Calculated properties

RuCs<sub>4</sub>O<sub>4</sub> [I4/m, #87], (001) slab, 5.9 Å thick film; DFT-HSE06 (remark: not the ground state); magnetic moment 0.22 μB per atom